DFT results

When ZrMoSe<sub>4</sub> (space group Pmmn, #59) is calculated with DFT (PBEsol), the electronic DOS in a window of about ±0.4 eV centered on the Fermi energy is 0.623 states/eV per atom. We ran SG4 on Pd<sub>5</sub>Pb<sub>7</sub> (space group I4mm, #107) (on the lattice of Pd5Sn7) and found that its electronic DOS in a window of about ±0.4 eV centered on the Fermi energy is 0.420 states/eV per atom. We ran GFN1-xTB (tight binding) on TaSi<sub>5</sub>C<sub>6</sub> (space group P3m1, #156) and found that its electronic DOS in a window of about ±0.4 eV centered on the Fermi energy is 0.229 states/eV per atom. When TaIr<sub>2</sub>Au (space group Immm, #71) is calculated with hybrid DFT (HSE06), the electronic DOS in a window of about ±0.4 eV centered on the Fermi energy is 0.388 states/eV per atom. We ran optB88-vdW on Ni<sub>3</sub>SeO<sub>5</sub> (space group R3, #146) and found that its electronic DOS in a window of about ±0.4 eV centered on the Fermi energy is 0.645 states/eV per atom, its DOS spin polarization near E<sub>F</sub> is -0.66 % and its maximum site-projected spin moment is 0.399 μB. We ran DFT (r2SCAN) on TiWCoCu (space group Pmmm, #47) and found that its electronic DOS in a window of about ±0.4 eV centered on the Fermi energy is 0.853 states/eV per atom and its highest Γ-point phonon frequency of the simulation cell is 334.8 cm⁻¹. We ran DFT (PBEsol) on MgRuO<sub>4</sub> (space group Pnc2, #30) (+1.6% biaxial strain in the (001) plane) and found that its electronic DOS in a window of about ±0.4 eV centered on the Fermi energy is 0.629 states/eV per atom, its energy difference ΔE with respect to the unstrained lattice is 3.864 meV atom⁻¹ and its mean biaxial stress (tension positive) is 3.624 GPa. We ran HISS on GeSn<sub>2</sub> (space group P3m1, #156) and found that its electronic DOS in a window of about ±0.4 eV centered on the Fermi energy is 0.053 states/eV per atom. When FeNi5 (space group P2/m) is calculated with optB86b-vdW, the electronic DOS in a window of about ±0.4 eV centered on the Fermi energy is 1.057 states/eV per atom, the DOS spin polarization near E<sub>F</sub> is -58.46 % and the maximum site-projected spin moment is 2.786 μB. We ran HISS on GdPd<sub>2</sub>In (space group Immm, #71) and found that its electronic DOS in a window of about ±0.4 eV centered on the Fermi energy is 0.457 states/eV per atom, its DOS spin polarization near E<sub>F</sub> is 1.77 % and its maximum site-projected spin moment is 7.128 μB. We ran vdW-DF3-opt2 on La2AlCd (space group Cmmm) and found that its electronic DOS in a window of about ±0.4 eV centered on the Fermi energy is 0.824 states/eV per atom. When Ti<sub>3</sub>NbAl<sub>2</sub>Ru<sub>6</sub> (space group C2/m, #12) is calculated with DFT (PBEsol), the electronic DOS in a window of about ±0.4 eV centered on the Fermi energy is 0.379 states/eV per atom, the Voigt–Reuss–Hill shear modulus is 115.7 GPa, the Hill-averaged Young's modulus is 298.2 GPa, the highest Γ-point phonon frequency of the simulation cell is 335.6 cm⁻¹, the mixing energy relative to TiNbRu<sub>2</sub> and TiAlRu<sub>2</sub> in the P4/mmm structure is -66.64 meV atom⁻¹ and the Hill-averaged Poisson ratio is 0.289. When NiPtPd8Bi2 (space group C2/m) is calculated with hybrid DFT (HSE06), the electronic DOS in a window of about ±0.4 eV centered on the Fermi energy is 0.508 states/eV per atom, the highest Γ-point phonon frequency of the simulation cell is 196.6 cm⁻¹ and the mixing energy relative to PtPd<sub>4</sub>Bi and NiPd<sub>4</sub>Bi in the C2/m structure is -0.406 meV atom⁻¹. We ran DFT (r2SCAN) on HfCoNiIn (space group I-4m2, #119) and found that its electronic DOS in a window of about ±0.4 eV centered on the Fermi energy is 0.291 states/eV per atom, its DOS spin polarization near E<sub>F</sub> is 25.32 % and its maximum site-projected spin moment is 1.569 μB. We ran HSEsol on Pd<sub>5</sub>In (space group P2/m, #10) and found that its electronic DOS in a window of about ±0.4 eV centered on the Fermi energy is 0.545 states/eV per atom. When Co<sub>2</sub>Al<sub>2</sub>SiGe (space group Imma, #74) is calculated with DFT (LDA), the electronic DOS in a window of about ±0.4 eV centered on the Fermi energy is 0.562 states/eV per atom and the maximum site-projected spin moment is 0.000 μB. We ran DFT (LDA) on HfTi<sub>3</sub>S<sub>3</sub>Se<sub>5</sub> (space group Pm, #6) and found that its electronic DOS in a window of about ±0.4 eV centered on the Fermi energy is 0.307 states/eV per atom. When Pt<sub>4</sub>Zn<sub>6</sub>LiAu (space group I4/mmm, #139) is calculated with AM05, the electronic DOS in a window of about ±0.4 eV centered on the Fermi energy is 0.223 states/eV per atom. We ran hybrid DFT (HSE06) on SrCa3Pb6Ga2 (space group R3m) (remark: doubtful) and found that its electronic DOS in a window of about ±0.4 eV centered on the Fermi energy is 0.438 states/eV per atom. When La6Sb2AsTe3 (space group C2/m) is calculated with N12, the electronic DOS in a window of about ±0.4 eV centered on the Fermi energy is 0.705 states/eV per atom and the mixing energy relative to La<sub>2</sub>AsTe and La<sub>2</sub>SbTe in the P4/mmm structure is -2.588 meV atom⁻¹. When K<sub>2</sub>AuBr<sub>4</sub> (space group P4/mmm, #123) is calculated with optB88-vdW (remark: doubtful: a missing or small moment may come from starting with too little spin, or none), the electronic DOS in a window of about ±0.4 eV centered on the Fermi energy is 0.300 states/eV per atom. We ran DFT (LDA) on AuAgIn<sub>4</sub> (space group P4/mmm, #123) and found that its electronic DOS in a window of about ±0.4 eV centered on the Fermi energy is 0.341 states/eV per atom. We ran r2SCAN+rVV10 on RhAgTe<sub>4</sub> (space group P2/m, #10) and found that its electronic DOS in a window of about ±0.4 eV centered on the Fermi energy is 0.351 states/eV per atom. We ran AM05 on NbPtAl<sub>2</sub> (space group Cmmm, #65) and found that its electronic DOS in a window of about ±0.4 eV centered on the Fermi energy is 0.450 states/eV per atom.